Simulation summary

Within HISS, orthorhombic Al3BAs2P2 [No. 42] is found to have a theoretical Vickers hardness (Hv, empirical model) of 9.845 GPa, a polycrystalline longitudinal elastic wave velocity vl of 7.532 km s⁻¹, a shear sound speed (polycrystalline) of 4.421 km s⁻¹ and an elastic-constant Debye temperature TD of 547.9 K.